Simulation summary

compound	symmetry	case	theory	remark	semilocal ionisation energy [eV]	semilocal electron affinity [eV]
Li4Ho3ScTe8	R-3m	(01-12) surface	r2SCAN+rVV10	4f levels left out	4.90	3.89
La2O2(CN2)	Cmce	(100) surface	r²SCAN	-	6.63	2.68
BaY2F8	C2/m	(100) surface	r2SCAN+rVV10	-	9.02	1.08
MnGeF8	C2/m	(100) surface	r2SCAN+rVV10	-	10.11	8.13
monoclinic ordered Hg0.5Cd0.5OHF(100) slab	P21, no. 4	-	r2SCAN+rVV10	about 1.2 eV less on a face of like energy	6.97	5.48
monoclinic La2NiHfO6(010) slab	P21/c, no. 14	against: GaAs	r2SCAN+U	about 1.1 eV less on a face of like energy	5.91	1.60
monoclinic BaSn2O5(100) slab	C2/c, no. 15	-	r²SCAN	-	3.92	1.83
monoclinic ordered Li2Cd0.5Zn0.5In2Se2S3(001) slab	P21/m, no. 11	-	r2SCAN+rVV10	-	6.80	4.95
LiBiO3	R-3	(0001) surface	r2SCAN+rVV10	-	7.40	5.67
monoclinic In(SeO4)(OH)	P21/c, no. 14	(100) slab	r2SCAN+rVV10	about 0.9 eV more on a face of like energy	8.72	5.09
La2Hf2O7	P21	(001) surface, against: InP	r²SCAN	-	5.98	1.15
tetragonal BaPr2Sc2O7(001) slab	P42/mnm, no. 136	against: Si	r2SCAN+rVV10	from the mean of two faces 1.4 eV apart; 4f levels left out	4.65	0.53
Li2(NH3)2Te	C2/m	(001) surface	r2SCAN+rVV10	-	2.93	0.30
monoclinic ordered K0.5Na0.5GaTi2O6(001) slab	P21/m, no. 11	against: Si	r2SCAN+rVV10	-	5.14	1.59
MgMoS4	P-42m	(001) surface	r2SCAN+rVV10	-	6.28	5.53
Sc2Ge2O7	Fd-3m	(110) surface, against: GaAs	r²SCAN	-	7.20	2.94
rhombohedral Ac2O3(01-12) slab	R-3c, no. 167	-	r²SCAN	-	3.66	0.15
tetragonal AlPSeS3(110) slab	P-4, no. 81	-	r2SCAN+rVV10	-	6.85	4.76
orthorhombic InTaF8(010) slab	Cmmm, no. 65	-	r2SCAN+rVV10	-	10.35	5.68
monoclinic BaZn(PO4)F(10-2) slab	P21/c, no. 14	-	r²SCAN	-	6.76	1.90
monoclinic NbVO2F6(010) slab	Cm, no. 8	-	r2SCAN+rVV10	-	9.96	7.06
monoclinic TlTaF8(001) slab	C2/m, no. 12	-	r2SCAN+rVV10	-	10.54	7.39
orthorhombic LiHoSn2Te4(100) slab	Cmmm, no. 65	against: TiO2	r²SCAN	about 0.5 eV less on a face of like energy; 4f levels left out	4.22	3.74
orthorhombic InNHF(100) slab	P212121, no. 19	-	r2SCAN+rVV10	-	6.92	4.41